Calculated properties

Zr8C4O3 (C2/m), neutral C vacancy (site 1 of 3), 30-atom cell, from the pure elements
functional: r2SCAN
defect formation energy: 3.35 eV

GaFeMn$_2$C (P4/mmm), $\mathrm{V_{Fe}}$[0] center, 30 atoms per supercell, pure elements as reference
functional: PBEsol
defect formation energy: 1.36 eV

NbInO$_3$, $\mathrm{In_{Nb}}$[0] center in a sheet, 30 atoms per supercell, pure elements as reference
functional: MACE-MPA-0 (machine-learned potential)
defect formation energy: 4.13 eV

Cr$_3$Se$_8$ (R$\bar{3}$), $\mathrm{V_{Se}}$[0] center (4-fold site), Se-rich case, periodic cell with 33 atoms
functional: r2SCAN
remark: doubtful: it includes the strain energy of another functional's geometry
defect formation energy: 1.81 eV

AlZr$_4$C$_3$ (P6$_3$/mmc), $\mathrm{V_{C}}$[0] center (site 1 of 2), 48 atoms per supercell, pure elements as reference
functional: PBEsol
defect formation energy: 1.69 eV

ScY$_3$O$_6$ (Cmc2$_1$), $\mathrm{F_{i}}$[0] center, 40 atoms per supercell, pure elements as reference
functional: r2SCAN
defect formation energy: -1.04 eV

Pb$_2$SrO$_2$Cl$_2$ (C2/m), $\mathrm{V_{O}}$[0] center, 28 atoms per supercell, pure elements as reference
functional: PBEsol
remark: doubtful: it includes the strain energy of another functional's geometry
defect formation energy: 3.76 eV

SrBaLi$_2$Sb$_2$ (P$\bar{3}$m1), $\mathrm{Sr_{Li}}$[0] center, 24 atoms per supercell, pure elements as reference
functional: PET-OMat-S (machine-learned potential)
defect formation energy: 1.02 eV

Sr2Rh4CuSb3 (P-4m2), neutral H interstitial, 30-atom cell, from the pure elements
functional: SevenNet-l3i5 (machine-learned potential)
defect formation energy: -0.40 eV

In2Ga4AlSb7 (Imm2), neutral H interstitial, 28-atom cell, from the pure elements
functional: PBEsol
defect formation energy: 1.26 eV

HfTeSe$_4$ (C2/m), $\mathrm{V_{Se}}$[0] center (next to 2 Hf and 1 Te), 36 atoms per supercell, pure elements as reference
functional: r2SCAN+rVV10+SOC
remark: doubtful: it includes the strain energy of another functional's geometry
defect formation energy: 1.79 eV

GaZnCa$_6$ (I4/mmm), $\mathrm{V_{Zn}}$[0] center, 32 atoms per supercell, pure elements as reference
functional: HSE06
remark: doubtful: it includes the strain energy of another functional's geometry
defect formation energy: 0.73 eV